Calculated properties

compound & experiment & theory & longitudinal speed of sound [km/s] & transverse speed of sound [km/s] & Debye temperature [K] \\
\hline
ferroselite (FeSe₂) & Debye temperature = 366 K (calorimetric, near 0 K, from T^3 law) & BEEF-vdW & 5.68 & 3.54 & 449 \\